Simulation summary

Compound	Case	Theory	Remark	Nearest-neighbour distance from adsorbate Ru to surface Ru [Å]	Shortest C–Ru bond length between adsorbate and surface [Å]	Shortest O–Ru bond length between adsorbate and surface [Å]	Longest ruthenium-carbon bond length in the adsorbate [Å]	Longest carbon-carbon bond length in the adsorbate [Å]	Longest carbon-oxygen bond length in the adsorbate [Å]
Ru(C2H5)Cp(CO)2 adsorbed on Ru(10-15) precovered with 8.9 O per nm²	periodic surface cell of 1.69 square nanometres	rev-vdW-DF2	the layer rearranges into a higher form than its reference, and a lower one may exist; the layer has a lower arrangement that the search missed; the search may have missed a lower arrangement of the layer	2.70	2.04	2.29	2.35	1.51	1.21